First-principles data

With PBEsol, we obtain for Sn5C4Ge [R3m] (under 10 GPa) a lattice constant a of 3.524 Å, a lattice constant c of 46.08 Å, a density of 7.179 g/cm³, a mean distance to the nearest neighbour of 2.178 Å, a shortest distance from Sn to its first shell of neighbours of 2.132 Å and a longest distance from Sn to its first shell of neighbours of 2.150 Å.
With PBE, we obtain for Tl2Pb2CuO6 [I4/mmm] (at 5 GPa) a lattice constant a of 3.773 Å, a lattice constant c of 22.76 Å, a density of 10.07 g/cm³, a mean distance to the nearest neighbour of 2.099 Å, a shortest distance from O to its first shell of neighbours of 1.886 Å and a longest distance from O to its first shell of neighbours of 2.075 Å.